HfCuSiP (space group P4/nmm); PET-OMAD-S (machine-learned potential); formation energy: -0.75 eV per atom
AuNiSn (space group P4/nmm); SCAN (remark: doubtful: it includes the strain energy of another functional's geometry); formation energy: -0.14 eV per atom
ordered Rb3Au2Br0.5Cl0.5 (space group I4/mmm); BEEF-vdW; formation energy: -0.95 eV per atom
Hg3CdS2Se2 (space group Cmm2); WC (remark: doubtful: it includes the strain energy of another functional's geometry); formation energy: -0.27 eV per atom